Simulation summary

r2SCAN+rVV10 gives CsNa₅Te₃ (Cmcm) a net magnetic moment of 0.00 μB per atom. r²SCAN predicts that Y₃Ir₃Al (Cmcm) has a volume of 20.6 Å³ per atom. r2SCAN+rVV10 gives SrZrP₂ (R3̄m) a density of 4.37 g/cm³, an energy above competing phases of -27 meV/atom, a cohesive energy of 5.20 eV/atom and a states at Fermi level of 0.10 per eV per atom. r2SCAN+rVV10 gives Ag₂HgGeTe₂Se₂ (C2) a volume of 28.4 Å³ per atom. r²SCAN predicts that CoGe (Pm3̄m) has a bulk modulus of 176 GPa. r²SCAN predicts that a (101̄)-oriented surface of Na₄HgO₃ (C2/c) has a surface energy of 0.47 J/m². r2SCAN+U predicts that AlVO₃ (R3c) has a density of 4.48 g/cm³ and an energy above competing phases of 42 meV/atom. the study of a defect (r2SCAN, against HSE06's band edges) predicts that interstitial copper in PdSi₆₄ (P4̄3m) has a defect's formation energy in mid-gap, under the growth that favours it of 1.32 eV and an interstitial's formation energy in mid-gap, from its element of 1.22 eV. r²SCAN gives a (113̄)-oriented surface of Cd₃UO₆ (P2₁/c) a surface energy of 0.91 J/m². HSE06 gives pyroxene-type FeGeO₃ a largest atomic moment of 3.51 μB, a magnetisation of 0.00 T and a lead of parallel spins over the best other order of -3 meV per magnetic atom. DD-RSH-CAM gives Li2BeSiO4 (Pc) a calculated band gap of 10.62 eV. PBEsol predicts that VNi₂Ir (P4/mmm) has a net magnetic moment of 0.00 μB per atom. HSE06 gives Ba₂LaBiO₆ (P2₁/c) a net magnetic moment of 0.00 μB per atom. r2SCAN with the RPA's correction gives a neutral N vacancy in Ti3AlN (Pm-3m) an energy of a vacancy of N with the RPA's correction of 3.05 eV. r²SCAN predicts that ScGa3N4 (Cm) has a bulk modulus of 178 GPa. r²SCAN predicts that a (011̄1)-oriented surface of Ni₂₅Si₉ (P3̄) (no spin) has a surface energy of 2.32 J/m². r²SCAN predicts that CeMn₂Ge₄O₁₂ (P4/nbm) has a density of 5.13 g/cm³, an energy above competing phases of -2 meV/atom, a cohesive energy of 5.32 eV/atom and a states at Fermi level of 0.37 per eV per atom. HSE06 predicts that CsCd(NO2)3 (R3) has a calculated least direct gap of 4.23 eV. r2SCAN+rVV10 predicts that a (110)-oriented surface of ordered Mg₀.₄Cd₀.₆Se (Cmc2₁) has a surface energy of 0.51 J/m². r²SCAN predicts that AcAlO₃ (Pm3̄m) has a net magnetic moment of 0.00 μB per atom. r²SCAN gives the (041) surface of V5C2 (C2/m) a surface energy of 2.91 J/m². r²SCAN gives a (022̄1)-oriented surface of Ti₇Sn₄ (R3̄m) (remark: on (02−21), O next to Ti, H to Sn and Ti) an energy of H2O's fragments side by side in r2SCAN of -2.03 eV. r2SCANh predicts that LiCuTe (F4̄3m) has a calculated band gap of 1.99 eV. r²SCAN gives Mn3CoP4 (Pm) a bulk modulus of 124 GPa. r²SCAN predicts that a neutral antimony monovacancy in LaAuSb₂ (P4/nmm) has a change of the net moment by a vacancy of 0.00 μB. HSE06 predicts that Ba2BiSbO6 (R-3) has a calculated least direct gap of 3.98 eV and a calculated band gap with spin-orbit coupling of 2.58 eV. r2SCAN+rVV10 predicts that TmTe (Fm3̄m) has a density of 8.94 g/cm³ and a states at Fermi level of 0.531 per eV per atom. r²SCAN predicts that Ba₆VO₈ (Fm3̄m) has a formation energy of -2.71 eV per atom. r²SCAN gives LaAgOSe (P4/nmm) a net magnetic moment of 0.00 μB per atom. r²SCAN predicts that AlSiSe (R-3m) has a net magnetic moment of 0.00 μB per atom. r²SCAN predicts that a (110)-oriented surface of MgPt₂Al (P4/mmm) has a work function of 4.54 eV. r²SCAN gives SnV₄O₁₂ (C2) a calculated band gap of 3.05 eV.